Simulation summary

1. Ca3H2I4 (space group I4/mmm), at 3 GPa: r2SCAN+rVV10 mean atomic volume 33.1 Å³/atom